1. the reaction COH* → CO* + H* on Ru(10-15): harmonic transition-state theory on rev-vdW-DF2 (remark: this method missed its lab check on barriers) log10 of the forward rate coefficient in s⁻¹ at 200 °C 10.3, log10 of the forward rate coefficient in s⁻¹ at 300 °C 10.7, log10 of the forward rate coefficient in s⁻¹ at 400 °C 11.0, log10 of the backward rate constant in site⁻¹ s⁻¹ at 300 °C and unit coverages 1.4
2. cubic Cu2O [Pn-3m], Si_O defect: r2SCAN with HSE06 band edges (remark: a charge may not be stable) most positive stable charge 2 e, lower end of the stable charge-state range -2 e
3. oxygen vacancy near the a-HfO2/a-InGaZnO4 interface, 1.8 Å into the amorphous HfO2 from interface 1, at a site bonded to 3 Hf, Fermi level at the VBM of amorphous InGaZnO4, against O2 molecules: HSE06 (remark: one site in one model; a charge may be bound only by the small cell; not checked against measurements) formation energy (q = 0) 6.02 eV
4. gaseous MnH(CO)3, name: tricarbonylhydridomanganese: ωB97X-D3(BJ) (remark: a ground state's spin is unsure) lowest Hirshfeld spin population among the carbonyl ligands -0.06, highest CO ligand spin population (Hirshfeld) 0.02
5. substitutional lanthanum at the Hf site in the 180° polarization domain wall lying on (100) in Pca2_1 HfO2, with the tetragonal pattern kept and the polar layers in register, charge -1, defect at (0.5, 0, 0.5) of the non-polar parent's cell, one defect per 51 Å² of wall, wall moving with oxygen staying in its cation tetrahedron: r2SCAN on r2SCAN+rVV10 geometries (remark: not checked against measurements; the fixed cell favours places midway through a step; depends on the cell's width; uncorrected for its images' field, which can attract the wall) energy barrier for the domain wall to step through the defect in the easier direction 0.014 eV, ΔE‡ of the domain-wall step through the defect, harder direction 0.016 eV, overall migration barrier of the domain wall past the defect in the easier direction 0.412 eV, Ea for domain-wall motion past the defect (overall, hard direction) 0.413 eV
6. substitutional fluorine impurity (F_O) in amorphous In-Ga-Zn-O of composition In:Ga:Zn = 2:1:1, at an O site originally bonded to Ga at 1.86 Å, Ga at 1.88 Å, Zn at 2.10 Å, In at 2.14 Å: HSE06 (remark: a learned potential made the glass; not checked against measurements; one site in one model; in a larger cell the conduction band may take its electrons; includes a lasting rearrangement of the glass) (+/-) level's depth below the conduction band minimum -1.49 eV
7. orthorhombic NiTaAs [Pnma], r2SCAN structure, axes b < a < c: r2SCAN mean Fermi velocity vF 5.04 ×10⁵ m/s
8. wurtzite GaN [P63mc], Be on Ga's site next to interstitial H, charge 0, C3v symmetry, local vibrational mode: the highest of 5, mainly a stretch of N-H: HSE06 at r2SCAN's lattice harmonic wavenumber ν̃ 3600 1/cm
9. Pca2₁ Hf0.5Zr0.5O2 with 6.25% Al on cation sites, compensated by vacancies on 1.56% of O sites, stress-free, one quasi-random Hf15Zr15Al2O63 cell, lowest unconstrained path found for polarization reversal in 32 formula units: LDA (remark: not checked against measurements) polarisation switching barrier 31.4 meV per formula unit
10. gaseous MnMe, name: methylmanganese: CCSD(T)//ωB97X-D3(BJ) (remark: not checked against measurements; a ground state's spin is unsure) IP_ad 6.66 eV, VEA 0.86 eV, electron affinity E(optimized neutral) − E(optimized anion) 0.89 eV
11. gas-phase ion-pair formation e⁻ + In(MeCp)Me2 → In(MeCp)Me⁺ + CH3⁻ + e⁻: B2GP-PLYP-D3(BJ)//ωB97X-D3(BJ) (remark: not checked against measurements) thermochemical threshold at 0 K 8.21 eV
12. the gas-phase dissociative electron attachment e⁻ + VMe3 → VMe2⁻ + CH3: PBE0-D3(BJ)//ωB97X-D3(BJ) (remark: not checked against measurements) thermochemical threshold at 0 K 1.59 eV